Computed values

* Gd2Th2UO10 (C2/m): r²SCAN formation enthalpy -3.86 eV/atom
* CuGdGe24Si32P5H (P1, triclinic): r²SCAN formation enthalpy -0.02 eV/atom
* Mg5Cs2B4N8 (C2/c, monoclinic): r²SCAN incompressibility 48 GPa
* Ta3CuBa2O10 (P4/mmm, tetragonal): r²SCAN atomic volume 15.9 Å^3/atom
* Ti3TaO2 (Cmcm): r²SCAN mass density 7.95 g/cm³, energy relative to competing phases 151 meV/atom, cohesive energy 6.39 eV/atom, DOS at EF 0.64 per eV per atom
* Zr4Si4As2SeS (P4mm, tetragonal): r²SCAN G-modulus 87 GPa, Young modulus 211 GPa
* RbH2S3 (P1, triclinic): r²SCAN+rVV10 formation enthalpy -0.47 eV/atom
* KTi6Nb3Pb3Sn2 (C2/m): r²SCAN+rVV10 atomic volume 21.7 Å^3/atom
* Cr2CuNa2O8 (P-1, triclinic), (010) facet: r²SCAN+U+rVV10 surface energy γ 0.46 J/m^2
* ThIn2N2 (P3m1, trigonal): r²SCAN formation enthalpy -0.67 eV/atom
* TiLa3O6 (Cmc21, orthorhombic), (221) facet: r²SCAN+U+rVV10 surface energy γ 0.87 J/m^2
* Li3TlGa2O6 (Pmc21): HSE06 calculated band gap Eg 2.31 eV
* Zn16AuGe8Si8As31 (P1, triclinic): r²SCANh atomic volume 21.9 Å^3/atom
* γ′-V2O5 (Pnma, orthorhombic): r²SCAN G-modulus 21 GPa, Young modulus 51 GPa
* Be2SiS4 (I-4): r²SCAN+rVV10 net spin moment 0.00 μ_B/atom
* Be3Cu2Ni2Si (Pn-3m, cubic): r²SCAN atomic volume 9.7 Å^3/atom